Formula & Space group & Functional & Remark & Bulk over shear modulus & Longitudinal sound speed [km/s] & Transverse sound speed [km/s] & Mean sound speed [km/s] & Debye temperature [K] & Minimum lattice thermal conductivity [W/(m K)] \\
\hline
orthorhombic Y₂AlSi & Pmc2₁, orthorhombic & r2SCAN & metallic, and in good metals electrons carry most of the heat & 1.37 & 6.17 & 3.75 & 4.15 & 431 & 0.93 \\
tetragonal La₂MnNi₃Ge₄ & P4̄m2, tetragonal & r2SCAN & metallic, and in good metals electrons carry most of the heat & 1.94 & 4.93 & 2.72 & 3.03 & 347 & 0.85 \\
tetragonal CuZn₂MnS₄ & I4̄2m, tetragonal & r2SCAN & metallic, and in good metals electrons carry most of the heat & 3.12 & 5.12 & 2.43 & 2.73 & 303 & 0.77 \\
cubic Sc₆In₂N & Fm3̄m, cubic & r2SCAN & metallic, and in good metals electrons carry most of the heat & 1.91 & 5.43 & 3.02 & 3.36 & 367 & 0.86 \\
Co2NiGa2 & Cmcm & r2SCAN & metallic, and in good metals electrons carry most of the heat & 2.36 & 5.56 & 2.89 & 3.24 & 425 & 1.2 \\
rhombohedral MgMnO₂ & R3̄m, rhombohedral & r2SCAN+U & - & 1.73 & 7.95 & 4.54 & 5.05 & 694 & 2.0 \\
rhombohedral Cu₂Cr₃SbS₈ & R3̄m, rhombohedral & r2SCAN & - & 1.92 & 6.00 & 3.33 & 3.71 & 422 & 1.0 \\
orthorhombic Cu₂HgSnSe₄ & Pmn2₁, orthorhombic & r2SCAN+rVV10 & - & 3.00 & 3.73 & 1.79 & 2.01 & 207 & 0.48 \\
tetragonal Ca₅AgZn₂ & I4/mcm, tetragonal & r2SCAN & metallic, and in good metals electrons carry most of the heat & 2.50 & 3.87 & 1.97 & 2.21 & 213 & 0.46 \\
orthorhombic Mg₂VO₂(BO₃) & Pbam, orthorhombic & r2SCAN+U & - & 1.79 & 8.96 & 5.07 & 5.64 & 793 & 2.4 \\
CsCl-type TmAu & Pm3̄m, cubic & r2SCAN & metallic, and in good metals electrons carry most of the heat & 2.72 & 3.34 & 1.66 & 1.87 & 199 & 0.48 \\
orthorhombic BaMnO₂Se & Cmcm, orthorhombic & r2SCAN & - & 2.01 & 4.26 & 2.33 & 2.60 & 282 & 0.66 \\